DFT results

formula & space group & method & magnetic moment [μ_B/atom] \\
\hline
Ti$_{2}$CrRh & P4/mmm & r²SCAN & 0.22 \\